First-principles data

| Crystal | Space group | Case | Theory | Remark | Result |
|---|---|---|---|---|---|
| ZrCl4 adsorbed on Si(100)-(2×1), with one OH and one H on each dimer, and every OH on the same side of the row | - | coverage 0.85 per nm², intact | RPBE-D3//r²SCAN+rVV10 | not checked against measurements | adsorption energy E_ads (negative = exothermic) -0.88 eV |
| α-cristobalite SiO2(101) with 4.9 Q3 silanols (single Si-OH) per nm² | - | reaction O-AlEt2* + NH3 → O-AlEt(NH2)* + C2H6 (co-reactant's ligand exchange; following O-H* + AlEt3 → O-AlEt2* + C2H6; the grafted Al is bonded to one O and one OH of the surface), lateral cell area of 1.63 nm² | HSE06-D3(BJ)//r²SCAN+rVV10 | not checked against measurements | precursor-state adsorption energy before reaction (negative = bound) -1.09 eV; E_rxn (separated products vs. separated reactants) -0.56 eV; reaction energy ΔE, separated reactants → separated products, at the most favorable site found -1.26 eV; E_rxn with the gaseous product still adsorbed, relative to the separated reactants -0.86 eV; E_des of the gaseous product 0.30 eV |
| otherwise H-saturated Ge(110) surface | - | band of the symmetric P-H stretch of PH2 bonded to Ge (one mode per cell) at the reacting site after the step PH3(g) → PH2* + H* (at two bonded surface atoms (bare Ge and bare Ge)), A_cell = 1.4 nm² | r²SCAN+rVV10 | the product may have lower forms | vibrational frequency in the harmonic approximation 2371 cm⁻¹; ν_anh (Morse estimate) 2280 cm⁻¹; harmonic wavenumber after deuteration (H → D) 1701 cm⁻¹ |
| CH3NCCH2* → CH3N* + CH2C* on Al/Sc-terminated Al3Sc(111) | - | - | rev-vdW-DF2 | - | C-N bond length in the transition state (breaking bond) 1.76 angstrom; rigid-slab imaginary frequency at the first-order saddle point, given as a positive number 410 cm⁻¹; net charge on the adsorbate at the saddle point (Bader partitioning) -2.42 e; ΔE_ZPE‡ for the forward reaction -0.12 eV |
| clean RuAl(110) | - | B atom (bonded to 4 H and B, and to Ru of the surface) of intact adsorbed B2H6, surface coverage 1.00 nm⁻² | r²SCAN+rVV10 | at best metastable, as a reacted form is lower | distance from B to its nearest bonded H neighbour 1.25 angstrom; maximum B–H bond length 1.33 angstrom; B-B bond distance 1.74 angstrom; adsorbate–surface B–Ru bond length 2.15 angstrom; vertical position with respect to the top non-H surface atom prior to adsorption 2.4 angstrom |
| BCl3 adsorbed on bare monoclinic HfO2(001) | - | coverage 0.95 per nm², reacted: split into BCl2 (on Hf and O) and Cl (on Hf), 1 B-Cl bond opened | RPBE-D3//r²SCAN+rVV10 | not checked against measurements; the surface is metastable, as it has a lower form; other products may be lower | reaction energy for chemisorption from the gas, with reaction at the surface (negative = exothermic) -3.38 eV |
| CH3O-covered Al/Rh-terminated RhAl(110) | - | lateral cell area: 1.01 nm² | RPBE//rev-vdW-DF2 | not checked against measurements; the surface itself rearranges | average formation energy ΔE_form per adsorbed species at 7.9 adsorbates/nm², with gaseous CH4, H2O and H2 as references 1.23 eV; average formation energy ΔE_form per adsorbed species at 8.9 adsorbates/nm², with gaseous CH4, H2O and H2 as references 1.28 eV; average formation energy ΔE_form per adsorbed species at 9.9 adsorbates/nm², with gaseous CH4, H2O and H2 as references 1.49 eV |
| bare W(110) | - | C atom (in CO; bonded to O, and to 3 W of the surface) of the adsorbed product of the step Ru(dmbd)(CO)3 → Ru(dmbd)(CO)2* + CO* (dmbd = 2,3-dimethylbutadiene), coverage 0.88 per nm² | PBEsol ΔSCF on r²SCAN+rVV10 geometries | its lab check passed, but had no case like this; the product may have lower forms | binding energy E_b of the carbon 1s level with respect to the Fermi energy after calibration to one experimental line 284.97 eV |
| amorphous In-Ga-Zn-O (In:Ga:Zn = 3:1:2) | - | In atom (neighbours O at 2.10, 2.11, 2.12 and 2.19 Å; nearest metal In at 2.94 Å; 2.21 Å from the defect) at an O vacancy holding one H (charge 0; as H on metal; the missing O was bonded to 3 In and 1 Ga; nearest metals In at 2.0 Å, Ga at 2.1 Å, In at 2.2 Å, In at 2.3 Å and Zn at 3.2 Å) | r²SCAN | not checked against measurements; a learned potential made the glass; it may ionize in a larger cell; this method's Ga and In couplings were 30 to 70% too small in two measured radicals; the isotropic part lacks core polarization; this form is never the stable one in HSE06 | isotropic hyperfine interaction with the indium-115 nucleus 1947 MHz; smallest-magnitude principal value of the ¹¹⁵In hyperfine tensor 1881 MHz; principal ¹¹⁵In hyperfine coupling constant of intermediate magnitude 1885 MHz; principal ¹¹⁵In hyperfine coupling constant of greatest magnitude 2076 MHz |
| [010]-tilt symmetric (107) grain boundary in WSi2 (C11b structure) | - | - | r²SCAN + Landauer transport | this method missed its lab check on pure metals' clean boundaries; sensitive to the cell, as the crystal has few channels; may not be converged | specific resistance (resistance × area) 9.78 fΩ m²; mean electron reflectance 59.4 %; Landauer conductance divided by cross-sectional area 0.06070 ×10¹⁵ S/m² |
| slab model of the orthorhombic Pca21 Hf0.5Zr0.5O2 (001) surface (free-standing, 6 cation layers) | - | polar axis c, Hf and Zr in alternate planes, at +1.5% biaxial strain, with 1 × (OH⁻ added on the positive face and H⁺ added on the negative face) per 27 Å² cell | PBEsol on r²SCAN+rVV10 geometries | not checked against measurements | specific surface energy (mean of both faces, relative to the equally strained crystal and free H2O at 0 K) 1.2 J/m2; energy relative to the bulk monoclinic (P21/c) phase without strain and free H2O at 0 K 412.6 meV per cation; parent-crystal energy at the film's strain, referenced to the bulk monoclinic P21/c phase at zero strain 79.5 meV per cation |
| amorphous Ta2O5 with 4.7 OH/nm² | - | reaction O-H* + Hf(NMe2)4 → O-Hf(NMe2)3* + HNMe2 (Hf(NMe2)4 = tetrakis(dimethylamido)hafnium) at a full inhibitor layer of acetylacetone (enol) (bound by Hacac + OH* → C5H7O2* + H2O; 3.1 per nm²), slab cell with a surface area of 1.27 nm² | rev-vdW-DF2//r²SCAN+rVV10 | not checked against measurements; from a constrained structure, not a true saddle; one patch of a glass that a learned potential made; the slab has a lower form | ΔE_TS (vs. separated reactants) -0.20 eV; activation energy from the adsorbed state 0.55 eV |
| interstitial H in amorphous InGaZnO4 of low density (4.75 g/cm³) | - | mean over sites | HISS + transition-state theory with r²SCAN prefactors | a learned potential made the glass; not checked against measurements | log10 of the proton hop rate (s⁻¹) to another O, lowest-barrier hop, charge state +1, 100 °C 2.6; log10 of the proton hop rate (s⁻¹) to another O, lowest-barrier hop, charge state +1, 250 °C 5.4; log10 of the proton hop rate (s⁻¹) to another O, lowest-barrier hop, charge state +1, 400 °C 7.1 |
| C_i in the Mo(110)/a-Al2O3/Mo(110) stack with 6.2 excess O per nm² | - | at interface 1, within the outer electrode plane, coverage 8.9×10¹³ cm⁻² | PBEsol | one site in one model; not checked against measurements | formation energy at the electrode's Fermi level (against graphite) -0.41 eV |
| corundum-type gallium oxide | - | titanium dopant on a gallium site (TiGa), q = +1, n_def = 1 × 10²⁰ cm⁻³, no scattering by free carriers | PBEsol (partly with r²SCAN force constants) + T-matrix and Boltzmann transport | the same calculation in r2SCAN missed its lab check on dopants that give free carriers; the defect's scattering is probably a little low | lattice thermal conductivity perpendicular to the c axis at 300 K 14.6 W/(m·K); lattice thermal conductivity along the c axis at 300 K 15.1 W/(m·K) |
| wurtzite GaN | P63mc | interstitial H, charge -1, no free-carrier scattering, 1e20 defects/cm³, averaged over directions | HSE06 (partly with r²SCAN force constants) + T-matrix and Boltzmann transport | the same calculation in r2SCAN missed its lab check on dopants that give free carriers; the defect's scattering is probably a little low | phonon heat conductivity at a temperature of 200 K 240 W/(m·K); phonon heat conductivity at a temperature of 400 K 120 W/(m·K); phonon heat conductivity at a temperature of 600 K 81.7 W/(m·K) |
| Σ = 3 (110)_1/(114)_2 asymmetrical [1-10] tilt boundary in b.c.c. molybdenum | - | - | r²SCAN + Landauer transport | this method missed its lab check | specific resistance (resistance × area) 0.886 fΩ m²; electron reflection coefficient R (mean), (110) side incidence 49.9 %; electron reflection coefficient R (mean), (114) side incidence 52.8 %; Landauer conductance divided by cross-sectional area 0.5799 ×10¹⁵ S/m² |
| free-standing monolayer 1T-PtS2 with two S vacancies, one in each face and as close as they can be | - | 46-atom periodic supercell | r²SCAN+rVV10 | - | vacuum-referenced HOMO energy -6.14 eV; lowest unoccupied molecular orbital (LUMO) energy with respect to vacuum -5.29 eV |
| Al adatom on free-standing 1H-WSe2 monolayer with a W monovacancy | - | - | rev-vdW-DF2 on r²SCAN+rVV10 geometries | the same calculation in r2SCAN+rVV10 missed its lab check | binding strength at the deepest site, measured from the isolated atom (positive if bound) 6.09 eV; relative energy of the deepest site (zero: adatom on pristine sheet) -5.20 eV |
| amorphous MoO3 slab with a surface OH density of 4.1 per nm², modeling the native oxide on molybdenum | - | reaction [C2H3O2]* + Ru(tmm)(CO)3 → [C2H3O2]Ru(tmm)(CO)2* + CO (Ru(tmm)(CO)3 = tricarbonyl(trimethylenemethane)ruthenium) at a full inhibitor layer of acetic acid (bound by AcOH + OH* → C2H3O2* + H2O; 4.1 per nm²), 1.46 nm² supercell, gas pressure 10 Pa | transition-state theory on optB88-vdW//r²SCAN+rVV10 | not checked against measurements; a structure isn't fully relaxed; from a constrained structure, not a true saddle; one patch of a glass that a learned potential made; the reference layer relaxed to a lower form; with estimated vibrations | base-10 logarithm of the per-site net rate in s⁻¹ at 150 °C, assuming no competing reactions -13.9; base-10 logarithm of the per-site net rate in s⁻¹ at 250 °C, assuming no competing reactions -11.4; base-10 logarithm of the per-site net rate in s⁻¹ at 350 °C, assuming no competing reactions -9.6 |
| gas-phase ion-pair formation e⁻ + WCl5(NHMe) → WCl5⁻ + NHMe⁺ (rearranged) + e⁻ | - | - | PBE0-D3(BJ)//ωB97X-D3(BJ) | not checked against measurements | thermodynamic threshold energy at 0 K 4.99 eV |
| first intermediate in the aqueous cleavage of the Si-N bond of Si(NHSiH3)(OSiH3)(OH)-NHSiH3 (a cluster model of silicon oxynitride) by HF with H3O⁺ | - | 3 further explicit waters, etchant at 1 mol/L, its parts already together, associative path; at this point: adduct | B3LYP-D4/C-PCM | - | interatomic distance r(Si-N) for the bond to the departing group 2.005 angstrom; silicon–fluorine distance in the new bond 1.710 angstrom; ∠(new bond, bond to LG) 179 deg |
| the gas-phase ligand exchange YCl3 + Si2H6 → YHCl2 + SiH3SiH2Cl | - | - | PW6B95-D3(BJ)//ωB97X-D3(BJ) | not checked against measurements | 298 K reaction enthalpy 147.9 kJ mol⁻¹ |
| thermal ALD of Ru on Ru(0001) from Ru(CH2CHCHCH2)(CO)3, then N2H4 | - | doses: 10 Pa for 2 s then 100 Pa for 10 s, with 5 s purges | a mean-field microkinetic model on RPBE//rev-vdW-DF2 (worse than guessing on published processes) | this model missed its lab check; the precursor already loosens a ligand as it lands; the model has no sink for the precursor's carbon, so any that stays limits growth | ALD window start temperature (temperature scan 50 to 400 °C) 400 °C |
| reaction 8 RuAl(s) + Ru3(CO)12(g) → 4 Al2O3(s) + 11 Ru(s) + 12 C(s) | - | - | RPBE//rev-vdW-DF2 | this method missed its lab check, putting depositions too far uphill | E_elec(products) − E_elec(reactants) -25.85 eV; thermodynamic driving force as ΔG of reaction at 200 °C, each gas at 1 bar -22.04 eV; thermodynamic driving force as ΔG of reaction at 300 °C, each gas at 1 bar -21.27 eV; thermodynamic driving force as ΔG of reaction at 400 °C, each gas at 1 bar -20.48 eV |
| Ga-substituted Si3Ge (P-4m2, 4.17% of the Si sublattice, dopant concentration 1.5×10²¹ cm⁻³) | - | ordered alloy, periodic array of neutral dopants, site beside 2 Si and 2 Ge, at the undoped r2SCAN lattice, site symmetry mm2, no spin-orbit coupling | TASK on r²SCAN geometries | the same calculation in HSE06 missed its lab check; another form is close in energy, and other methods may prefer it | optical mass m_opt of the pristine host in the rigid-band approximation (RBA) at equivalent hole doping 0.344 m_e; unscreened intraband plasma energy ħω_p of the dopant-free host with the Fermi level rigidly shifted to the same hole density 2.46 eV |
| tetragonal ZrO2:Al,Ta (P42/nmc, 12.5% Al and 12.5% Ta relative to all cations) | - | zero pressure, one Zr24Al4Ta4O64 SQS | r²SCAN+rVV10 | not checked against measurements; the tetragonal cell is distorted, and is tetragonal only on average; the cell is held, and may deform if free | ε_∞ (mean) 4.91 |
| pristine (10-10) facet of hexagonal wurtzite ZnO | - | etch step PF3(g) → F (on 2 Zn) + PF2 (on 1 O and 1 Zn) (PF3 breaking its P-F bond), 1.34 nm² slab model | rev-vdW-DF2//r²SCAN+rVV10 | not checked against measurements | ΔE_rxn from isolated reactants to product -1.33 eV |
| Ruddlesden-Popper-type Sr3Ti2O7 | - | (001) film clamped to the lattice of SrVO3, space group Ccce, the ideal Ruddlesden-Popper cell's axes a ≤ b | LDA | not checked against measurements | unit cell parameter a 3.776 angstrom; b 3.776 angstrom; cell parameter along the c axis 20.375 angstrom; formula unit volume V_fu 145.27 Å³; average inter-octahedral bond angle at the shared anions 171.1 deg |
| initially clean Cu(111) after adsorption of 4.6 Cl atoms per nm² | - | removal of one surface atom as CuCl(g), A = 0.66 nm² per surface cell | rev-vdW-DF2//r²SCAN+rVV10 | not checked against measurements; an upper bound | E_removal (easiest site found, any ligands from the surface) 3.80 eV |
| gaseous n-C3F7OCF=CF2 | - | name: perfluoro(propyl vinyl ether) | ωB97M-V without VV10//ωB97X-D3(BJ) | - | total dipole moment 0.61 D; static electronic polarizability (α_xx + α_yy + α_zz)/3 11.1 Å³ |
| C11b MoSi2 bicrystal with Cl-for-Mo substitution at its (112)[1-10] symmetric tilt boundary | - | solute coverage 2.44 atoms/nm² | LAK + Landauer transport | the same calculation in r2SCAN missed its lab check on pure metals' clean boundaries; may not be converged; sensitive to the cell, as the crystal has few channels | increase in resistance-area product over the clean boundary -1.8 fΩ m²; specific resistance (resistance × area) 14.6 fΩ m²; mean electron reflectance 63.0 %; Landauer conductance divided by cross-sectional area 0.04307 ×10¹⁵ S/m² |